We ran HSE06 hybrid DFT on the point defect Ge<sub>Zn</sub> in cubic zinc telluride (charge state q = 0) (remark: from a small supercell, whose images affect the defect strongly) and found that its on-site IFC of Ge (isotropic) is 6.2 eV/Å².